First-principles data

Q: What does r2SCAN+rVV10 give for the etch step Cl(g) → Cl (on the site's own Si), with the surface's Si-Si and Si-Si (the named bond) parted (the first reaction of Cl• near the Si-Si back bond of (*Si)2SiCl2; once the site has reacted with 1 Cl2) on Si(111) with every top Si atom bearing a single Cl (1.15 nm² supercell) (remark: an adsorbed atom starts beneath the surface; includes the strain of a crowded layer; its electronic state is in doubt)?
A: The length of the new Si-Cl bond in the product is 2.04 Å.